DFT results

copper germanium selenide in Cmc21, orthorhombic by DFT (r2SCAN) → E_hull 23 meV per atom, E_coh 3.49 eV per atom, crystal density 5.60 g/cm^3 [measured: Cu2GeSe3 (tetragonal): density 5.57 g/cm³ (300 K)]
TaOs3Be8 in P3m1, trigonal by DFT (r2SCAN) → ε2^inter(3 eV) 19, ε2^inter(5 eV) 11
Cs2HgPuCl6 in Pmmn, orthorhombic by r2SCAN+rVV10 → zz component of the Cs electric-field-gradient tensor in its principal axis system 4.21 ×10²¹ V/m², asymmetry parameter of the electric field gradient at Cs 0.51, magnitude of CQ(Cs) 0.349 MHz, Cs NQR frequency ν_NQR (highest line) 0.073 MHz
ZrMo3 in P4/mmm by DFT (r2SCAN) → ε2^inter(3 eV) 23, ε2^inter(5 eV) 15
Sc2Pt4AlSi in Amm2, orthorhombic by DFT (r2SCAN) → resistivity × MFP, worst axis 48.3 ×10⁻¹⁶ Ω m²
Hg(PF6)I in P1, triclinic by r2SCAN+rVV10 shifted to the HSE06 gap → calculated absorption onset relative to the band gap 0.60 eV, optical absorption edge at 10 μm⁻¹ (direct transitions only) 3.49 eV, coefficient of direct absorption for 589 nm light 0.00 per μm, photovoltaic efficiency limit of a 0.5 μm film from direct optical transitions 1.9 %
CaPd(CO3)2 in R-3, rhombohedral by DFT (r2SCAN) → distance between the nearest carbon and oxygen atoms 1.29 Å, distance between the nearest palladium and oxygen atoms 2.24 Å, distance between the nearest calcium and oxygen atoms 2.35 Å
Ca2Pt4Ga3Ge in P-4m2, tetragonal by DFT (r2SCAN) → zz component of the Ca electric-field-gradient tensor in its principal axis system 1.37 ×10²¹ V/m², asymmetry parameter of the electric field gradient at Ca 0.23, magnitude of CQ(Ca) 1.36 MHz, Ca NQR frequency ν_NQR (highest line) 0.289 MHz, zz component of the Ge electric-field-gradient tensor in its principal axis system -5.24 ×10²¹ V/m², asymmetry parameter of the electric field gradient at Ge 0.00
CaLaRu2Sn2 in P4mm by DFT (r2SCAN) → modulus of rigidity (G) 35.3 GPa, Young's modulus E 90.4 GPa, Poisson coefficient 0.28, crystal density 6.98 g/cm^3, K 66.6 GPa, universal anisotropy index A^U 1.4
Zn5Ga in P4/mmm by DFT (r2SCAN) → N(EF) 0.25 per eV per atom
NaScPuBr6 in P-31c, trigonal by r2SCAN+rVV10 → in-plane (ab) electron effective mass 2.6 m_0
AgPdP2O7 in C2, monoclinic by hybrid DFT (HSE06) → calculated energy band gap 0.86 eV
Ag2Nb4O7(SeO3)4 in P-1, triclinic by DFT (r2SCAN) → zz component of the Ag electric-field-gradient tensor in its principal axis system -5.01 ×10²¹ V/m², asymmetry parameter of the electric field gradient at Ag 0.98
K2U2SnTe6 in C2/m by r2SCAN+rVV10 shifted to the HSE06 gap → n(0) 2.97, optical dielectric constant 8.82, optical constant n at 589 nm 1.62, birefringence Δn at long wavelengths 1.015, refractive-index anisotropy at 589 nm 1.962, optical absorption edge at 1 μm⁻¹ (direct transitions only) 1.42 eV
Fe3Sb4O6F6 in R3m, rhombohedral by r2SCAN+U → electron effective mass 0.61 m_0
Tl2PbZnF6 in R-3, rhombohedral by r2SCAN shifted to the HSE06 gap → n(0) 1.83, optical dielectric constant 3.36, optical constant n at 589 nm 1.87, birefringence Δn at long wavelengths 0.018, refractive-index anisotropy at 589 nm 0.023, Abbe number (νd) 30
RbAcAu2Sb2 in P-3m1 by hybrid DFT (HSE06) → calculated energy band gap 0.00 eV
MgZrCoNi in F-43m, cubic by DFT (r2SCAN) → number of electrons in occupied 4d states per Zr atom 3.5, occupied Zr 4d band center relative to the Fermi level -2.29 eV, number of electrons in occupied 3d states per Co atom 7.9, occupied Co 3d band center relative to the Fermi level -2.07 eV, number of electrons in occupied 3d states per Ni atom 8.9, occupied Ni 3d band center relative to the Fermi level -2.11 eV
Cs2RbGdF6 in P21/c by DFT (r2SCAN) → spontaneous magnetization 0.36 T
Sc2Ir5Ge in Pbam, orthorhombic by DFT (r2SCAN) → formation energy -0.77 eV per atom
LiPd6Pt in Fm-3m, cubic by DFT (r2SCAN) → plasma frequency 5.60 eV, root-mean-square Fermi velocity 3.58 ×10⁵ m/s, resistivity–mean free path product (ρλ) 6.60 ×10⁻¹⁶ Ω m², spin polarisation of the current -10 %
Ca3InN in Pm-3m, cubic by DFT (r2SCAN) → formation energy -0.78 eV per atom
Au3GeSb2 in I4/mmm, tetragonal by DFT (r2SCAN) → mean net atomic charge of Au from Bader analysis -0.55 e, mean net atomic charge of Ge from Bader analysis 0.50 e, mean net atomic charge of Sb from Bader analysis 0.57 e
Heusler Rh2MnSn in Fm-3m, cubic by DFT (r2SCAN) → small-sphere absorption in water over the 400–700 nm range 16 μm²/μm³, small-sphere absorption in water over the 700–1350 nm range 7.8 μm²/μm³